When the reaction 2 MoOCl4(g) + 8/7 (CH3)2NNH2(g) → Mo2N(s) + 6/7 CO2(g) + 8/7 HCN(g) + 2/7 CO(g) + 1/14 N2(g) + 8 HCl(g) is calculated with RPBE//rev-vdW-DF2 (remark: this method missed its lab check, putting depositions too far uphill), the electronic reaction energy is 3.54 eV, the reaction free energy with each gas at 1 bar (200 °C) is -2.13 eV, the reaction free energy with each gas at 1 bar (300 °C) is -3.11 eV and the reaction free energy with each gas at 1 bar (400 °C) is -4.11 eV.
When the reaction WOF4(g) + SiH(CH3)3(g) → W(s) + SiF4(g) + CO(g) + H2(g) + 2 CH4(g) is calculated with rev-vdW-DF2 (remark: this method missed its lab check, putting depositions too far uphill), the electronic reaction energy is -1.00 eV, the reaction free energy with each gas at 1 bar (200 °C) is -2.87 eV, the reaction free energy with each gas at 1 bar (300 °C) is -3.22 eV and the reaction free energy with each gas at 1 bar (400 °C) is -3.56 eV.
When the reaction 5 MoCl5(g) + 37 SiHCl3(g) → Mo5Si3(s) + 34 SiCl4(g) + 37/2 H2(g) is calculated with r2SCAN+rVV10//rev-vdW-DF2 (remark: this method missed its lab check, putting depositions too far uphill), the electronic reaction energy is -19.10 eV, the reaction free energy with each gas at 1 bar (200 °C) is -21.80 eV, the reaction free energy with each gas at 1 bar (300 °C) is -22.20 eV and the reaction free energy with each gas at 1 bar (400 °C) is -22.62 eV.
When the reaction NiCp2(g) + 10 NH3(g) → Ni(s) + 10 HCN(g) + 15 H2(g) is calculated with r2SCAN+rVV10//rev-vdW-DF2 (remark: this method missed its lab check, putting depositions too far uphill), the electronic reaction energy is 21.79 eV, the reaction free energy with each gas at 1 bar (200 °C) is 9.39 eV, the reaction free energy with each gas at 1 bar (300 °C) is 7.53 eV and the reaction free energy with each gas at 1 bar (400 °C) is 5.62 eV.
When the reaction TiCl4(g) + 3/2 NH3(g) → TiN(s) + 1/4 NHNH(g) + 4 HCl(g) is calculated with optB88-vdW//rev-vdW-DF2 (remark: this method missed its lab check, putting depositions too far uphill), the electronic reaction energy is 2.77 eV, the reaction free energy with each gas at 1 bar (200 °C) is 1.43 eV, the reaction free energy with each gas at 1 bar (300 °C) is 1.23 eV and the reaction free energy with each gas at 1 bar (400 °C) is 1.03 eV.
When the reaction Ni(EtCp)2(g) + 1/2 [Al(N(CH3)2)3]2(g) → NiAl(s) + 2 cyclo[C(CHCH3)CHCHCHCH](g) + 3/2 HN(CH3)2(g) + 3/2 CH3NCH2(g) + H2(g) is calculated with r2SCAN+rVV10//rev-vdW-DF2 (remark: this method missed its lab check, putting depositions too far uphill), the electronic reaction energy is 4.47 eV, the reaction free energy with each gas at 1 bar (200 °C) is 0.55 eV, the reaction free energy with each gas at 1 bar (300 °C) is -0.16 eV and the reaction free energy with each gas at 1 bar (400 °C) is -0.88 eV.
When the reaction Co(acac)3(g) + 2 SiH2I2(g) → CoSi2(s) + 3 CH3CCH(g) + 6 CO(g) + 9/2 H2(g) + 4 HI(g) (acac: acetylacetonate) is calculated with RPBE//rev-vdW-DF2 (remark: this method missed its lab check, putting depositions too far uphill), the electronic reaction energy is 13.27 eV, the reaction free energy with each gas at 1 bar (200 °C) is 1.20 eV, the reaction free energy with each gas at 1 bar (300 °C) is -0.93 eV and the reaction free energy with each gas at 1 bar (400 °C) is -3.06 eV.
When the reaction Rh(hfac)(CO)2(g) + 10 H2O(g) → Rh(s) + 7 CO2(g) + 15/2 H2(g) + 6 HF(g) (hfac: hexafluoroacetylacetonate) is calculated with RPBE//rev-vdW-DF2 (remark: this method missed its lab check, putting depositions too far uphill), the electronic reaction energy is -1.40 eV, the reaction free energy with each gas at 1 bar (200 °C) is -8.50 eV, the reaction free energy with each gas at 1 bar (300 °C) is -9.65 eV and the reaction free energy with each gas at 1 bar (400 °C) is -10.82 eV.